First-principles data

When LuNi4P2 [P42/mnm] is calculated with r2SCAN, the Drude plasma frequency is 2.74 eV, the square root of the mean-square Fermi velocity is 2.33 ×10⁵ m/s, the ρλ is 17.1 ×10⁻¹⁶ Ω m², the lowest plasma frequency ω<sub>p</sub> is 2.50 eV, the ħω_p (max) is 3.17 eV and the ρ<sub>0λ</sub> along the best axis is 13.0 ×10⁻¹⁶ Ω m².
When InGa<sub>3</sub>Sn<sub>3</sub> [P6<sub>3</sub>/m, hexagonal] is calculated with r2SCAN, the Drude plasma frequency is 7.05 eV, the square root of the mean-square Fermi velocity is 9.85 ×10⁵ m/s, the ρλ is 10.3 ×10⁻¹⁶ Ω m², the lowest plasma frequency ω<sub>p</sub> is 6.24 eV, the ħω_p (max) is 8.45 eV and the ρ<sub>0λ</sub> along the best axis is 7.64 ×10⁻¹⁶ Ω m².
When Ba<sub>2</sub>La<sub>2</sub>Cu<sub>2</sub>Fe<sub>2</sub>O<sub>11</sub> [P4mm, tetragonal] is calculated with r²SCAN+U, the Drude plasma frequency is 1.65 eV, the square root of the mean-square Fermi velocity is 4.38 ×10⁵ m/s, the ρλ is 91.7 ×10⁻¹⁶ Ω m², the lowest plasma frequency ω<sub>p</sub> is 0.34 eV, the ħω_p (max) is 2.01 eV and the ρ<sub>0λ</sub> along the best axis is 63.8 ×10⁻¹⁶ Ω m².
When SrIrO<sub>3</sub> [Cmcm, orthorhombic] is calculated with r2SCAN, the Drude plasma frequency is 1.46 eV, the square root of the mean-square Fermi velocity is 1.93 ×10⁵ m/s, the ρλ is 46.5 ×10⁻¹⁶ Ω m², the lowest plasma frequency ω<sub>p</sub> is 0.14 eV, the ħω_p (max) is 2.33 eV and the ρ<sub>0λ</sub> along the best axis is 18.2 ×10⁻¹⁶ Ω m².
When Sr2Pd4In3Sn [P-4m2] is calculated with r2SCAN, the Drude plasma frequency is 4.58 eV, the square root of the mean-square Fermi velocity is 6.54 ×10⁵ m/s, the ρλ is 15.9 ×10⁻¹⁶ Ω m², the lowest plasma frequency ω<sub>p</sub> is 3.28 eV, the ħω_p (max) is 5.10 eV and the ρ<sub>0λ</sub> along the best axis is 12.9 ×10⁻¹⁶ Ω m².
We ran r2SCAN on Y<sub>4</sub>CuSe<sub>2</sub>S [P2/m, monoclinic] and found that its Drude plasma frequency is 2.82 eV, its square root of the mean-square Fermi velocity is 3.31 ×10⁵ m/s, its ρλ is 23.3 ×10⁻¹⁶ Ω m², its lowest plasma frequency ω<sub>p</sub> is 2.50 eV, its ħω_p (max) is 3.04 eV and its ρ<sub>0λ</sub> along the best axis is 19.8 ×10⁻¹⁶ Ω m².
When SrMnRuAs<sub>2</sub> [I-4m2, tetragonal] is calculated with r2SCAN, the Drude plasma frequency is 2.57 eV, the square root of the mean-square Fermi velocity is 3.40 ×10⁵ m/s, the ρλ is 26.9 ×10⁻¹⁶ Ω m², the lowest plasma frequency ω<sub>p</sub> is 2.02 eV, the ħω_p (max) is 2.80 eV and the ρ<sub>0λ</sub> along the best axis is 22.9 ×10⁻¹⁶ Ω m².
We ran r²SCAN+rVV10 on BaTa<sub>4</sub>S<sub>8</sub> [P-1, triclinic] and found that its Drude plasma frequency is 2.30 eV, its square root of the mean-square Fermi velocity is 3.38 ×10⁵ m/s, its ρλ is 32.4 ×10⁻¹⁶ Ω m², its lowest plasma frequency ω<sub>p</sub> is 0.32 eV, its ħω_p (max) is 3.08 eV and its ρ<sub>0λ</sub> along the best axis is 18.5 ×10⁻¹⁶ Ω m².